GeTcO4 in C2/m by HSE06 → computed least direct gap 2.68 eV
Mo2MgCuN3 in Pm by r2SCAN → formation energy -0.71 eV per atom